At the rev-vdW-DF2 level, the reaction WH2(Cp)* → WH2* + (Cp)* on W(110) (remark: DFT didn't follow the whole path) shows a W-C distance in the transition state (breaking bond) of 2.80 Å, a magnitude of the transition state's imaginary frequency (rigid slab) of 82 cm-1, a net Bader charge on the adsorbate in the transition state of -1.61 e and a zero-point correction to the forward barrier of -0.17 eV.